formula  space group  system  method  remark  result
Pca2₁ ZrO₂ with 6.25% Sr on cation sites, compensated by vacancies on 3.12% of O sites  -  unstressed, disorder represented by a single Zr₃₀Sr₂O₆₂ quasirandom cell  HSE06  -  mean static permittivity (at fixed strain) 26.0; static permittivity along the long axis a (at fixed strain) 23.1; static permittivity along b (at fixed strain) 25.9; static permittivity along the polar axis c (at fixed strain) 29.0
hexagonal La2O3  P-3m1  Re on La's site, in the growth that favours it most, with chemical potentials relative to the elements of 0 eV for Re and -4.58 eV for La  r2SCAN with HSE06 band edges  an unsure finite-size correction; not checked against measurements  formation energy with Fermi level at valence band top (charge -4) 20.45 eV
the gas-phase reaction Cr(CO)5(CNMe) → Cr(CO)5 + CNMe  -  CNMe: methyl isocyanide  CCSD(T)//PBE0-D3(BJ)  the program warned about an electronic state  bond dissociation enthalpy at 298 K 197.2 kJ/mol
metal-insulator-metal stack of amorphous HfO₂ and amorphous SiO₂ with TiN(001) electrodes (oxygen excess of 1.7 nm⁻²)  -  Ti atom (bonded to 4 N at 1.98 to 2.11 Å and 1 O at 2.22 Å; 3.4 Å from the defect's centre; in the electrode's outer plane against the amorphous HfO2) at Al on N's site (2.3 Å into the amorphous HfO2 from the electrode's outer plane) in a stack  LAK ΔSCF on r2SCAN geometries  atoms' shifts narrowly missed their lab check; one small model of the interface; includes a wider rearrangement of the stack; atoms move off their sites  core-level Ti 2p binding-energy shift (relative to the same atom without the defect) -0.65 eV
hydrolytic Sn–N bond scission by H2O in aqueous solution (oxidised tin nitride surface modelled as a Sn(OH)₃-NHSn(OH)₃ cluster)  -  extra explicit H2O: 3, medium: pure water, reaction: hydrolysis  ωB97M-V/SMD//B3LYP-D4  this method missed its lab check; the metal has fewer neighbors than in many solids, so may react far more easily than its film; the metal may hold too few waters; ωB97M-V's barriers on metals are below measured ones; forms with a further bridge, which can be much lower, were left out  Gibbs energy barrier at 25 °C (largest rise from the reactants or any minimum reached first) 50.7 kJ/mol; log10 of the Eyring rate per bond in s⁻¹ (25 °C, in pure water) 3.9
zinc-blende GeSi  F-43m  C on Ge's site, ordered model, neutral  HSE06 (partly with r2SCAN force constants) + T-matrix and Boltzmann transport  the same calculation in r2SCAN missed its lab check; the real, disordered material conducts heat much less well  threshold defect concentration (lowering the lattice thermal conductivity at 300 K by 10%) 1e+19 cm⁻³; threshold defect concentration (lowering the lattice thermal conductivity at 300 K by 50%) 1.5e+20 cm⁻³
gas-phase reaction MoOF4 → MoOF3 + F  -  -  ωB97M(2)//PBE0-D3(BJ)  -  reaction enthalpy at 298 K 431.3 kJ/mol
amorphous indium-zinc oxide (1:3 In:Zn)  -  Zn atom (bonded to 4 O; 3.29 Å from the defect) at interstitial H (charge -1; as H on metal; nearest metals Zn at 1.7 Å, Zn at 1.8 Å, In at 2.7 Å, Zn at 2.7 Å and Zn at 2.9 Å)  r2SCAN  such values missed their lab check; a learned potential made the glass; usually not the lowest form at this charge  quadrupole coupling C_Q of ⁶⁷Zn -16.3 MHz; field-gradient asymmetry η 0.86
V_O in a-In-Zn-O (In:Zn = 5:1)  -  174-atom cell, configuration 6  DD-PBE0 + transition-state theory with r2SCAN prefactors  a learned potential made the glass; not checked against measurements  activation energy of the defect's diffusivity (charge +2, 100 to 400 °C) 1.28 eV; log10 of the diffusivity's Arrhenius prefactor in cm²/s (charge +2, 100 to 400 °C) -1.0
amorphous phase of Hf₂Si₂O₅N₂  -  reaction Si-O + HF → Si-F + H-O of one molecule with one Si-O bond, average of 2 typical bonds  r2SCAN+rVV10  barely checked against measurements; a learned potential made the glass; probably about 0.2 eV too low, to judge by coupled cluster on molecules; the search is unsure in glasses with a metal; many such bonds gave no path; the molecule may have easier ways to react; at some sites the attacked bond doesn't fully break; at some sites a higher saddle may lie on the way; at some sites it includes the molecule's move from another atom, where it may react more easily  activation barrier (from the molecule's lowest state beside the bond) 1.30 eV
bcc Ta(110) / C11b MoSi2(110) junction  -  stacking from bottom to top, 7:3 coincidence cell, strain ≤ 1.6%, close-packed rows rotated by 6° from one crystal to the next  r2SCAN + Landauer transport  this method missed its lab check on sharp joins of pure metals; an idealized interface; sensitive to the cell, as the crystal has few channels  specific resistance 8.16 fΩ m²; mean electron reflection probability (incident from the lower Ta) 95.4 %; mean electron reflection probability (incident from the upper MoSi2) 33.0 %; Landauer conductance per area 0.07867 ×10¹⁵ S/m²
substrate-free ZrO₂ film 6 cation layers thick, cut parallel to the (001) plane of the monoclinic P21/c crystal  -  1 NH₃(ads) per side per cell, cell area 27 Å²  r2SCAN+rVV10  not checked against measurements  effective coordination number in cation layer 1 (counted from the surface, mean of both faces) 6.2; effective coordination number in cation layer 2 (counted from the surface, mean of both faces) 6.6; effective coordination number in cation layer 3 (counted from the surface, mean of both faces) 6.7
(Zn, Ti)-codoped w-Al₀.₆₇Sc₀.₃₃N with Zn on 2.08% and Ti on 2.08% of cation sites  -  fully relaxed, single Al₃₀Sc₁₆TiZnN₄₈ SQS, single domain  HSE06  not checked against measurements  elastic constant C11 310 GPa; elastic constant C12 150 GPa; elastic constant C13 133 GPa; elastic constant C33 199 GPa; elastic constant C44 103 GPa
isolated neutral B–Ta atom pair  -  lowest electronic state identified  scalar-relativistic r2SCAN  -  highest occupied orbital energy (0.45 Å apart) -4.29 eV; highest occupied orbital energy (0.5 Å apart) -3.75 eV; highest occupied orbital energy (0.6 Å apart) -3.09 eV; highest occupied orbital energy (0.7 Å apart) -2.88 eV; highest occupied orbital energy (0.8 Å apart) -2.79 eV; highest occupied orbital energy (0.9 Å apart) -3.75 eV
PtSi  Pnma  (102) surface, outer planes as cut: Si/Pt/Si2/Pt at depths of 0.0/0.1/0.4/0.7 Å, axes: 5.7 × 3.6 × 6.0 Å  optB88-vdW//rev-vdW-DF2  not checked against measurements  surface energy (at mid-range chemical potentials) 1.51 J/m²
inward transport of atomic oxygen at the Al₃Ti (110) facet terminated by aluminum  -  initial state: most stable subsurface site down to 2.15 Å, final state: most stable site 2.15–5 Å deep, moving atom: the most weakly adsorbed of 7 O per cell (10.0 nm⁻²), others remain adsorbed  rev-vdW-DF2  not checked against measurements; the layer reconstructs the surface, and other reconstructions may be lower; metastable, as a structure with another adatom moved lies lower; rough, as the saddle is mainly a motion of other atoms  zero-point correction to the barrier -0.03 eV; rate prefactor (300 °C) 6.8e+12 s⁻¹